DFT results

With LAK on r²SCAN geometries, we obtain for MgZnO2 (Pmc21) with Hf on 6.25% of the Mg sites (1.3×10²¹ cm⁻³) (ordered alloy, periodic array of neutral dopants, at the undoped r2SCAN lattice, no spin-orbit coupling) (remark: the same calculation in HSE06 missed its lab check) a Fermi level above the valence band edge of 4.303 eV, a rise of the absorption edge of 1.476 eV, an optical effective mass of the electrons of 0.603 m_e and a unscreened plasma energy of 2.46 eV.
With HSE06 on r²SCAN geometries, we obtain for substitutionally Ga-doped w-CdSe (P6_3mc), Ga on 6.25% of the Cd sites, 1.1×10²¹ cm⁻³ (ordered neutral dopants, r2SCAN+rVV10 lattice parameters of the pristine host, spin-orbit coupling neglected) (remark: this method missed its lab check; the Fermi level is uncertain) a Fermi level above the valence band edge of 2.647 eV and a rise of the absorption edge of 1.150 eV.
With LAK on r²SCAN geometries, we obtain for α-Ga2O3 (R-3c) with Cl on 2.08% of the O sites (1.3×10²¹ cm⁻³) (periodic array of neutral dopants, at the undoped r2SCAN lattice, no spin-orbit coupling) (remark: the same calculation in HSE06 missed its lab check) a Fermi level above the valence band edge of 5.121 eV, an optical effective mass of the electrons of 0.441 m_e and a unscreened plasma energy of 2.01 eV.
With DFT-r2SCAN, we obtain for niobium-doped cubic-phase SrTiO3 (Pm-3m) (Nb on 3.7% of Ti sites, 6.2×10²⁰ Nb atoms per cm³) (periodically repeated neutral dopants, lattice constants fixed at the undoped r2SCAN values, no SOC) (remark: the same calculation in HSE06 missed its lab check; forms that distort the whole host were lower) a Fermi level above the valence band edge of 2.445 eV, an optical effective mass of the electrons of 0.701 m_e and a unscreened plasma energy of 1.11 eV.
With LAK on r²SCAN geometries, we obtain for Sn-doped GaSb (F-43m, 2.7×10²⁰ cm⁻³, 1.56% of Ga sites substituted) (ordered neutral dopants, r2SCAN+rVV10 lattice parameters of the pristine host, spin-orbit coupling neglected) (remark: the same calculation in HSE06 missed its lab check; the sampled k-points may miss some valleys) a Fermi level above the valence band edge of 1.086 eV, a rise of the absorption edge of 0.364 eV, an optical effective mass of the electrons of 0.167 m_e and a unscreened plasma energy of 1.51 eV.
With TASK on r²SCAN geometries, we obtain for wurtzite CdS (P63mc) with In on 2.78% of the Cd sites (5.5×10²⁰ cm⁻³) (periodic array of neutral dopants, at the undoped r2SCAN+rVV10 lattice, no spin-orbit coupling) (remark: the same calculation in HSE06 missed its lab check) a Fermi level above the valence band edge of 3.381 eV and a rise of the absorption edge of 0.742 eV.
With LAK on r²SCAN geometries, we obtain for bulk AlP (F-43m) in which Si substitutes for 6.25% of the Al (N_Si = 1.5×10²¹ cm⁻³) (periodically repeated neutral dopants, lattice constants fixed at the undoped r2SCAN values, no SOC) (remark: the same calculation in HSE06 missed its lab check) a Fermi level above the valence band edge of 2.775 eV, an optical effective mass of the electrons of 0.528 m_e and a unscreened plasma energy of 1.99 eV.